Computed values

Formula & Case & Theory & Result \\
\hline
third transition state in the aqueous cleavage of the Si-O bond of Si(C(CH3)3)(OH)2-OSiH3 (a cluster model of a low-k film or a silane's monolayer) by H3PO4 & 3 further explicit waters, etchant at 1 mol/L, associative path; at this point: H transfer & ωB97M-V/SMD//B3LYP-D4 & Wiberg bond order (WBO) of the silicon–oxygen bond to the leaving group 0.36; intrinsic atomic orbital partial charge on the central silicon atom 1.76 e; IAO charge on the leaving O -0.83 e \\
intermediate formed during Si–O scission of the SiO2 model cluster Si(OH)2F-OSi(OH)3 by aqueous HF & no further explicit waters, etchant at 1 mol/L, associative path; at this point: adduct & ωB97M-V/SMD//B3LYP-D4 & Wiberg bond order (WBO) of the silicon–oxygen bond to the leaving group 0.69; intrinsic atomic orbital partial charge on the central silicon atom 2.01 e; IAO charge on the leaving O -1.03 e \\
first transition state of Si-O bond breaking in the wet etching of SiO2 by aqueous HF2⁻ (cluster model Si(OSiH3)F2-OSiH3) & 4 further explicit waters, etchant at 1 mol/L, associative path; at this point: Si-F forms & ωB97M-V/SMD//B3LYP-D4 & Wiberg bond order (WBO) of the silicon–oxygen bond to the leaving group 0.75; intrinsic atomic orbital partial charge on the central silicon atom 2.03 e; IAO charge on the leaving O -1.01 e; Wiberg index of the developing Si···F bond 0.16 \\
aqueous-phase first transition state for Si-O bond cleavage of Si(OSiH3)(OH)F-OSiH3, a SiO2 cluster model, by OH⁻ in the presence of N(CH3)4⁺ & 3 further explicit waters, etchant at 1 mol/L, its parts already together, associative path; at this point: Si-O forms and 2 H transfers & ωB97M-V/SMD//B3LYP-D4 & Wiberg bond order (WBO) of the silicon–oxygen bond to the leaving group 0.69; intrinsic atomic orbital partial charge on the central silicon atom 1.92 e; IAO charge on the leaving O -1.02 e; Wiberg index of the developing Si···O bond 0.22 \\
intermediate species in Si–O bond rupture through attack of OH⁻ on SiF3-OSiH3 (a molecular model of SiO2) in aqueous medium & no further explicit waters, etchant at 1 mol/L, associative path; at this point: adduct & ωB97M-V/SMD//B3LYP-D4 & Wiberg bond order (WBO) of the silicon–oxygen bond to the leaving group 0.67; intrinsic atomic orbital partial charge on the central silicon atom 2.00 e; IAO charge on the leaving O -1.03 e \\
the first transition state in the aqueous cleavage of the Si-O bond of Si(CH2CH2CF3)(OH)2-OSiH3 (a cluster model of a low-k film or a silane's monolayer) by HF & 3 further explicit waters, etchant at 1 mol/L, associative path; at this point: Si-F forms and H transfer & ωB97M-V/SMD//B3LYP-D4 & Wiberg bond order (WBO) of the silicon–oxygen bond to the leaving group 0.63; intrinsic atomic orbital partial charge on the central silicon atom 1.82 e; IAO charge on the leaving O -1.03 e; Wiberg index of the developing Si···F bond 0.22 \\
fourth transition state in the aqueous cleavage of the Si-O bond of Si(OH)2-O in the ring Si(OH)2O(SiH2O)3 (a cluster model of SiO2) by HF & 3 further explicit waters, etchant at 1 mol/L, associative path; at this point: Si-O breaks & ωB97M-V/SMD//B3LYP-D4 & Wiberg bond order (WBO) of the silicon–oxygen bond to the leaving group 0.25; intrinsic atomic orbital partial charge on the central silicon atom 1.95 e; IAO charge on the leaving O -0.86 e \\
first transition state in the aqueous cleavage of the Si-O bond of SiF3-OHf(OH)3 (a cluster model of a silicate of Hf) by HF & 3 further explicit waters, etchant at 1 mol/L, associative path; at this point: Si-F forms & ωB97M-V/SMD//B3LYP-D4 & Wiberg bond order (WBO) of the silicon–oxygen bond to the leaving group 0.86; intrinsic atomic orbital partial charge on the central silicon atom 2.06 e; IAO charge on the leaving O -0.95 e; Wiberg index of the developing Si···F bond 0.16 \\
third intermediate in the aqueous cleavage of the Si-O bond of SiF3-OGa(OH)2(H2O) (a cluster model of a silicate of Ga) by HF2⁻ & 3 further explicit waters, etchant at 1 mol/L, associative path; at this point: adduct & ωB97M-V/SMD//B3LYP-D4 & Wiberg bond order (WBO) of the silicon–oxygen bond to the leaving group 0.44; intrinsic atomic orbital partial charge on the central silicon atom 2.00 e; IAO charge on the leaving O -0.83 e \\